## BiTaO4 (bismuth tantalate) (space group Pnna)
r2SCAN+rVV10 results
phononic thermal conductivity κ_ph parallel to the crystallographic a axis at 300 K from the BTE at the r2SCAN level: 4.03 W/m·K
b-axis lattice thermal conductivity at 300 K from the Boltzmann transport equation with r2SCAN: 2.78 W/m·K
lattice contribution to the c-axis thermal conductivity at 300 K from Boltzmann transport theory at the r2SCAN level: 2.67 W/m·K
phonon mean free path at 50% cumulative lattice thermal conductivity at 300 K (BTE, r2SCAN): 7.2 nm
direction-averaged phonon thermal conductivity of the isotopically pure crystal at 300 K from the Boltzmann transport equation with r2SCAN: 3.17 W/m·K
4ph scattering rate Γ_4ph normalised by the total rate for heat-carrying modes at 300 K (BTE with r2SCAN force constants): 12.2 %